DFT results

## Nb5SiAs2 [C2/c, no. 15], neutral H in an interstitial position (H_i), 32-atom cell, from the pure elements
r2SCAN+SOC results
remark: doubtful: it includes the strain energy of another functional's geometry
energy of formation: 0.14 eV

## Ni3Ge [P63/mmc, no. 194], neutral Ni vacancy defect (Vac_Ni), 24-atom cell, Ni-rich
DFT-PBEsol results
energy of formation: 1.02 eV

## In2PAs [P3m1, no. 156], neutral antisite In on the As sublattice (In_As), 36-atom cell, from the pure elements
MACE-MPA-0 (machine-learned potential) results
energy of formation: 0.05 eV

## Sr2PdCu3Sn4 [P-4m2, no. 115], neutral antisite Pd on the Sn sublattice (Pd_Sn) (site 2 of 3), 30-atom cell, from the pure elements
OFR2 results
remark: doubtful: it includes the strain energy of another functional's geometry
energy of formation: 0.16 eV

## MgZn7SSe7 [Cm, no. 8], neutral antisite Mg on the Zn sublattice (Mg_Zn) (site 5 of 5), 32-atom cell, from the pure elements
DFT (LDA) results
remark: doubtful: it includes the strain energy of another functional's geometry
energy of formation: -0.97 eV

## TaNbN [P-3m1, no. 164], neutral N vacancy defect (Vac_N) (next to 6 Ta), 24-atom cell, from the pure elements
OFR2 results
remark: doubtful: it includes the strain energy of another functional's geometry
energy of formation: 2.98 eV

## ScPtAg [P4/nmm, no. 129], neutral antisite Sc on the Ag sublattice (Sc_Ag), 24-atom cell, from the pure elements
SCAN+rVV10 results
remark: doubtful: it includes the strain energy of another functional's geometry
energy of formation: 0.13 eV

## Hf2Zr2SnS10 [P-1], neutral S vacancy (next to 2 Hf and 1 Zr), 30-atom cell, from the pure elements
rVV10 results
remark: doubtful
energy of formation: 2.93 eV

## Sr2ZnNSb [P21/m], neutral Sb vacancy, 30-atom cell, from the pure elements
DFT-r2SCAN results
energy of formation: 3.67 eV

## BiFeAl2O6 [R3, no. 146], neutral O vacancy defect (Vac_O) (4-fold site), 40-atom cell, from the pure elements
DFT-PBEsol results
remark: not the ground state
energy of formation: 3.23 eV

## HgZn3STe3 [P3m1, no. 156], neutral Zn vacancy defect (Vac_Zn) (next to 4 Te), 32-atom cell, from the pure elements
r2SCAN+SOC results
remark: doubtful: it includes the strain energy of another functional's geometry
energy of formation: 1.66 eV

## PdSnS [P213, no. 198], neutral antisite S on the Pd sublattice (S_Pd), 24-atom cell, from the pure elements
SOGGA results
energy of formation: 1.25 eV

## CrI3 [P-31m, no. 162], neutral H in an interstitial position (H_i), 24-atom cell, Cr-rich
DFT (LDA) results
remark: doubtful: it includes the strain energy of another functional's geometry
energy of formation: 0.99 eV

## PbCd5S3Te3 [Cm, no. 8], neutral antisite Pb on the Cd sublattice (Pb_Cd) (site 4 of 5), 36-atom cell, from the pure elements
DFT-r2SCAN results
energy of formation: 0.63 eV

## Pt5AlSn [P4/mmm], neutral Sn-on-Pt antisite (12-fold site), 28-atom cell, from the pure elements
r2SCAN+SOC results
remark: doubtful: it includes the strain energy of another functional's geometry
energy of formation: 0.34 eV

## Ag8CuIn3 [P3m1], neutral Ag vacancy (site 6 of 8), 48-atom cell, from the pure elements
DFT-PBEsol results
energy of formation: 0.79 eV